Computed values

Compound & Space group & Theory & Reflectance (450 nm) [%] & Reflectance (550 nm) [%] & Reflectance (633 nm) [%] & Reflectance (650 nm) [%] \\
\hline
Al4GaPt & #141 & DFT-r2SCAN & 58 & 48 & 43 & 41 \\
ZnTa4SiC2 & #187 & DFT-r2SCAN & 48 & 48 & 51 & 52 \\